Simulation summary

Within r2SCAN with independent particles and HSE06's gap, at 589 nm, BaZn2O3 (Immm) (gap: HSE06, wavelength: 589, thickness: 500) is found to have a n at 589 nm (for ħω < direct Eg) of 2.046 and a Δn at 589 nm (for hν < direct Eg) of 0.009.

Within r2SCAN with independent particles and HSE06's gap, at 589 nm, TiO(SO4) (Pnma) (gap: HSE06, wavelength: 589, thickness: 500) is found to have a n at 589 nm (for ħω < direct Eg) of 1.91 and a Δn at 589 nm (for hν < direct Eg) of 0.145.

Within r2SCAN with independent particles and HSE06's gap, at 589 nm, LuYO2(O2) (Cm) (gap: HSE06, wavelength: 589, thickness: 500) is found to have a n at 589 nm (for ħω < direct Eg) of 1.94 and a Δn at 589 nm (for hν < direct Eg) of 0.130.

Within an independent-particle absorption spectrum (r2SCAN, shifted to HSE06's gap), Sr2La2O5 (Cmcm) is found to have a n at 589 nm (for ħω < direct Eg) of 1.95, a computed energy of the absorption threshold above the fundamental gap of 0.40 eV, a birefringence (λ = 589 nm) of 0.058 and a RI at 589 nm of 1.954.